{"formula": "Sr2SmSbO6", "sg": "P21/c", "case": "Si on Sb's site, in the growth that favours it most", "xc": "r²SCAN with HSE06 band edges", "remark": "further charges may be stable", "E_form (EF at midgap) [eV]": 2.30}
{"formula": "nickel(II) chromate (NiCrO4)", "sg": "Cmcm, orthorhombic", "case": "(010) face, outermost layer 2 O, subsurface Cr", "xc": "r²SCAN+U", "surface energy σ [J m-2]": 0.7}
{"formula": "alpha-aluminium oxide", "case": "pair made of a vacancy on the O sublattice and a Mg-for-Al substitution (V_O–Mg_Al)", "xc": "r²SCAN", "minimum energy found with respect to the nearest pair for charge +1 and defect–defect distance 3.22 Å [eV]": 0.48, "minimum energy found with respect to the nearest pair for charge +1 and defect–defect distance 3.43 Å [eV]": 0.48, "minimum energy found with respect to the nearest pair for charge +1 and defect–defect distance 3.56 Å [eV]": 0.46, "minimum energy found with respect to the nearest pair for charge +1 and defect–defect distance 3.86 Å [eV]": 0.32, "minimum energy found with respect to the nearest pair for charge +1 and defect–defect distance 4.16 Å [eV]": 0.23, "minimum energy found with respect to the nearest pair for charge +1 and defect–defect distance 4.33 Å [eV]": 0.38}
{"formula": "BaWTeO5F2", "sg": "P21/c, monoclinic", "case": "vacancy on the F sublattice (V_F), reduced coordinates (0.42, 0.03, 0.6), position 4e", "xc": "DD-RSH-CAM", "remark": "further charges may be stable", "charge-state transition level (+/0) referenced to the VBM [eV]": 4.30, "charge-state transition level (+/0) under the CBM [eV]": 1.60}
{"formula": "Cs3Cr2Br9", "sg": "P63/mmc", "case": "(10-11) surface, ending in Br over Cs, from the bulk band edges", "xc": "r²SCAN+U+rVV10", "IP [eV]": 6.2}
{"formula": "Cu2CdGeTeSe3", "sg": "Cm", "case": "(001) surface, ending in half a plane of Cu over 2 Se, from the bulk band edges", "xc": "HSE06", "EA [eV]": 4.5}
{"formula": "Ba2BiInS5", "sg": "Cmc21, orthorhombic", "case": "Sn-for-Bi substitution (Sn_Bi), at the defect's most favorable μ limit", "xc": "r²SCAN+rVV10 with HSE06 band edges", "remark": "further charges may be stable", "E_form (EF at midgap) [eV]": 0.23}
{"formula": "ZnO1−xSx (x = 0.033)", "sg": "P63mc, hexagonal", "case": "randomly mixed alloy", "xc": "r²SCAN", "atomic volume [Å³/atom]": 12}
{"formula": "Ba5SnTe6", "sg": "C2/m", "case": "Sn on Ba's site, site 4g at 0 0.33 0", "xc": "r²SCAN+rVV10 with HSE06 band edges", "remark": "further charges may be stable", "luminescence band width at 300 K for capture of an electron by the defect with charge +1 [eV]": 0.38}
{"formula": "Ba2InIrO6", "sg": "C2/m", "case": "(001) surface, ending in BaO over 2 O and, on the other side, ending in In over O", "xc": "r²SCAN", "mean surface excess energy per unit area [J m-2]": 1.01, "half the trace of the mean surface stress tensor (tensile positive) [N/m]": 1.1}
{"formula": "pyrochlore ytterbium ruthenate", "case": "(100) face, outermost layer half a layer of Yb2Ru2, subsurface O", "xc": "r²SCAN", "scalar surface stress ½ Tr f (positive if tensile) [N/m]": -1.4}
{"formula": "Sr2Ti2O5", "sg": "P4/mmm, tetragonal", "case": "(101) face, outermost layer Sr, subsurface TiO and, on the other side, outermost layer TiO, subsurface O", "xc": "r²SCAN", "mean surface excess energy per unit area [J m-2]": 1.18, "half the trace of the mean surface stress tensor (tensile positive) [N/m]": 1.1}
{"formula": "Cu4NiSi2S7", "sg": "P1, triclinic", "case": "(-111) face, outermost layer Si, subsurface S, from the bulk band edges", "xc": "HSE06", "IP [eV]": 4.8}
{"formula": "MgCu2-type BaPt2", "case": "(111) face, outermost layer half a layer of Pt, subsurface Ba", "xc": "r²SCAN", "scalar surface stress ½ Tr f (positive if tensile) [N/m]": 2.7}
{"formula": "6H-perovskite Ba3YIr2O9", "case": "paired Ir-on-Y and Y-on-Ir antisites, charge: 0", "xc": "r²SCAN", "antisite pair formation energy (nearby sites) [eV]": 2.76}
{"formula": "Ge8Se7S", "sg": "P-1, triclinic", "case": "vacancy on the S sublattice (V_S)", "xc": "DD-RSH-CAM", "remark": "further charges may be stable", "charge-state transition level (2+/0) referenced to the VBM [eV]": 0.59, "charge-state transition level (2+/0) under the CBM [eV]": 0.82, "charge-state transition level (0/-) referenced to the VBM [eV]": 0.86, "charge-state transition level (0/-) under the CBM [eV]": 0.55, "charge-state transition level (-/2-) referenced to the VBM [eV]": 1.03, "charge-state transition level (-/2-) under the CBM [eV]": 0.38}